[HSE06] CaAgAsO4 in I-4, (100) face, 5.6 Å thin film: calculated smallest direct gap = 4.285 eV
[HSE06] SrAgCrTe3 in P21/m: largest spin moment on one atom = 3.508 μB
[HSE06] MgNi2Al in Fm-3m: density of states within about 0.2 eV of the Fermi level = 0.405 states/eV per atom, mean Fermi velocity = 8.061 10⁵ m/s
[PBEsol] TiCu2Al in Fm-3m, Ga_Ti defect, 12.5% Ga substitution: density of states within about 0.4 eV of the Fermi level = 0.420 states/eV per atom
[vdW-DF-C09] Sc5Fe in C2/m, (110) face, 12.2 Å thin film: calculated band gap = 0.00 eV
[LDA] BiInF6 in R-3, (11-20) surface, 11.7 Å film: ionization potential = 8.56 eV
[HSE06] Cs3FeBr5 in I4/mcm, Te_Br defect (next to 1 Fe), 1 in every 20 substituted: substitution energy = 2.25 eV
[LDA] NaCl-type potassium hydride, neutral V_H defect, supercell size: 32 atoms, chemical potential limit: K-rich (remark: doubtful: it includes the strain energy of another functional's geometry): defect formation energy = 0.61 eV
[HSE06] MgSc2Hf in P4/mmm, neutral Mg_Sc defect, 48-atom host supercell, chemical potentials taken from the elemental phases (remark: doubtful: it includes the strain energy of another functional's geometry): defect formation energy = 0.00 eV
[r2SCAN] BaPtAuBiSb in P21/m, (010) face, 9.6 Å thin film: surface energy = 0.59 J/m²
[PBEsol] Ru2Ni3CuAl6 in P4mm: density of states within about 0.4 eV of the Fermi level = 0.428 states/eV per atom
[HSE06] BaCu2Al, (11-20) film, about 13 Å thick (on the ordered crystal's own axes), with Ca for the outermost Ba: work function = 3.81 eV
[r2SCAN] Sr3BiO6 in R-3, Sb substituting for Bi, 1 in 4: density of states within about 0.4 eV of the Fermi level = 1.029 states/eV per atom
[r2SCAN] Fe3S in I-4, (100) face, 8.9 Å thin film (remark: doubtful: it includes the strain energy of another functional's geometry): surface energy = 0.77 J/m²
[PBEsol] RhAlCl6, 2D sheet: calculated widest gap near the Fermi level = 2.064 eV, calculated gap between filled and empty levels = 2.064 eV
[OFR2] thortveitite-type YDS, Rh_Si defect, 1 in every 6 substituted (remark: doubtful: it includes the strain energy of another functional's geometry): substitution energy = 8.64 eV
[SevenNet-0+D3(BJ) (machine-learned potential)] Ti3Ni2Pt2Bi4 in C2: shear modulus (Hill average) = 21.14 GPa, Young's modulus (Hill average) = 59.30 GPa, highest zone-centre vibration of the computed cell = 245.9 cm⁻¹, energy of mixing from Ti3Pt4Bi4 and Ti3Ni4Bi4 in the I-42m structure = -3.458 meV/atom, Poisson's ratio (Hill average) = 0.403, longitudinal speed of sound in a polycrystal = 3.468 km/s
[PBEsol] CdHgZn2S4 in P-42m, neutral V_Cd defect, 32-atom host supercell, chemical potentials taken from the elemental phases: defect formation energy = 3.50 eV
[r2SCAN] V5Sn in Cmmm, (100) face, 6.5 Å thin film: surface energy = 2.37 J/m²
[r2SCAN] KCaAs in P4/nmm, (100) face, 5.1 Å thin film: electron affinity = 1.57 eV
[PET-OMat-S (machine-learned potential)] Ag3CuF8 in R-3m, Cd substituting for Cu, 1 in 4: substitution energy = -1.42 eV
[r2SCAN] VTa4NbC6 in P-3m1, neutral vanadium on the tantalum site (site 1 of 2), 48-atom host supercell, chemical potentials taken from the elemental phases: defect formation energy = 0.39 eV
[PBEsol+D3] Ag2ZnIn2S5 in Cm, (010) face, 6.0 Å thin film: electron affinity = 4.77 eV
[PBEsol] HfAgZn, (10-10) thin film, film thickness ~13 Å, plane indexed on the ordered lattice, Au replacing the outermost Ag atoms: calculated band gap = 0.00 eV
[HISS+SOC] AgCdAlTe3 in Cm, (010) face, 6.6 Å thin film: electron affinity = 3.91 eV
[PBEsol] Nb14MoRh in P4/mmm, Ta_Nb defect (site 1 of 5), 1 in every 28 substituted: substitution energy = -0.04 eV
[rVV10] Ca2HFBr2 in P-4m2: elastic constant C44 = 20.54 GPa, Poisson's ratio (Hill average) = 0.236, longitudinal speed of sound in a polycrystal = 4.034 km/s, transverse speed of sound in a polycrystal = 2.372 km/s, elastic Debye temperature = 288.3 K
[HSE06] WRh2 in I41/amd, (001) surface, 5.7 Å film: density of states within about 0.2 eV of the Fermi level = 0.640 states/eV per atom
[r2SCAN] CaFePN in P4/nmm, (100) face, 5.4 Å thin film: density of states within about 0.2 eV of the Fermi level = 0.156 states/eV per atom, spin polarisation near the Fermi level = 32.13 %, largest spin moment on one atom = 1.959 μB
[r2SCAN] Nb4AuSiC2 in P-6m2: density of states within about 0.4 eV of the Fermi level = 0.465 states/eV per atom
[PBEsol] La4BiAs2Se in P2/m, Mn_Bi defect, 1 in every 4 substituted: density of states within about 0.4 eV of the Fermi level = 0.463 states/eV per atom, spin polarisation near the Fermi level = -14.14 %, net spin moment of the cell = 3.961 μB, largest spin moment on one atom = 3.848 μB
[PBEsol] Mg3Pt3Al2 in P63/mcm, Pb_Mg defect, 1 in every 12 substituted: density of states within about 0.4 eV of the Fermi level = 0.330 states/eV per atom